DFT results

According to the learned potential PET-MAD, at its own relaxed structure and not DFT's, YRhB in I41md, #109 has a volume by a learned potential of 16.19 Å³ per atom, a formation energy by a learned potential of -0.668 eV per atom and an energy above rivals by a learned potential of 145 meV per atom.